{"compound": "amorphous oxide with a metal composition of In:Ga:Zn = 1:4:1", "system": "O atom (bonded to 1 In and 2 Ga; to 1 In, 2 Ga and 1 Zn without the defect; 3.44 Å from the defect) at interstitial H (charge +1; as a hydroxyl; nearest metals Ga at 2.2 Å, Zn at 2.4 Å, Ga at 2.7 Å, In at 2.8 Å and In at 2.9 Å)", "method": "DFT (r2SCAN)", "remark": "not checked against measurements; a learned potential made the glass; without the cell's charged background, about 0.2 eV higher per unit of positive charge; with the core hole its sign may differ", "initial-state O 1s binding-energy shift (relative to its element's mean in the defect-free film) [eV]": 0.38, "initial-state O 1s binding-energy shift (relative to the same atom without the defect) [eV]": 0.37}